Simulation summary

Calculations on the short-circuited W(110)/Pca2_1-Hf₀.₅Zr₀.₅O₂(001)/W(110) heterostructure (8 cation planes thick, ordered alloy, bcc W strained to fit the film, abrupt single-domain model, polarization counted from cubic fluorite, with 1/2 O removed and 1/2 F added for each outermost cation at its top interface, polarized away from the top interface, at the interface that the polarization points toward) with r2SCAN+rVV10 (remark: not checked against measurements) yield an areal density of contacts from the film's Hf to the electrode's W of 15.1 per nm², a shortest length of contacts from the film's Hf to the electrode's W of 2.83 Å and a mean length of contacts from the film's Hf to the electrode's W of 3.29 Å.